When a neutral Te vacancy in SrFeTeO6 (C2) is calculated with r2SCAN+U, the ΔM_tot per vacancy is 0.00 μ_B. When a neutral Te vacancy defect in cubic RuTeSe (P213, #198) is calculated with r2SCAN+rVV10, the ΔM_tot per vacancy is 0.00 μ_B. When a neutral Mo vacancy defect in trigonal MoSeS (P-3m1, #164) is calculated with r2SCAN+rVV10, the ΔM_tot per vacancy is 0.00 μ_B. When a neutral Zn vacancy in MgZn3Te4 (I-42m) is calculated with r2SCAN+rVV10, the ΔM_tot per vacancy is 0.00 μ_B. When a neutral Pd vacancy defect in tetragonal MgPd2Ag (I4/mmm, #139) is calculated with PBEsol, the ΔM_tot per vacancy is 0.00 μ_B. We ran HSE06+D3 on a neutral S vacancy defect in orthorhombic TmAlS3 (Ama2, #40) (remark: 4f moments left out) and found that its ΔM_tot per vacancy is 0.00 μ_B. We ran r2SCAN+rVV10 on a neutral Te vacancy in CuAlTe2 (I-42d) and found that its ΔM_tot per vacancy is 0.00 μ_B. When a neutral Se vacancy defect in monoclinic Rb2Bi4Se7 (P21/m, #11) is calculated with r2SCAN+rVV10, the ΔM_tot per vacancy is 0.00 μ_B. When a neutral O vacancy defect in 2H-CuAlO2 (P63/mmc, #194) is calculated with r2SCAN, the ΔM_tot per vacancy is 0.00 μ_B. When a neutral S vacancy defect in orthorhombic Cs2Pd3S4 (Fmmm, #69) is calculated with r2SCAN, the ΔM_tot per vacancy is 0.00 μ_B. When a neutral C vacancy defect in monoclinic TiNb5C6 (C2/m, #12) is calculated with r2SCAN, the ΔM_tot per vacancy is 0.00 μ_B. We ran r2SCAN on a neutral O vacancy defect in triclinic Sr2FeIrO6 (P-1, #2) and found that its ΔM_tot per vacancy is -2 μ_B.